| Compound | Case | Functional | Remark | ΔW_sep per solute atom (Rice-Wang), as-cleaved solute site, negative for embrittlement [eV] |
|---|---|---|---|---|
| Sn at the [1-100](11-21) STGB in hcp Ru (tilt axis [1-100], boundary plane (11-21)) | 1 solute atom per 0.84 nm² | RPBE | only its sign in r2SCAN was checked against measurements | -2.42 |